Computed values

compound & symmetry & functional & ΔH_f [eV per atom] \\
\hline
Ge1 In2 Na2 S6 & Cc & DFT (PBEsol) & -0.76 \\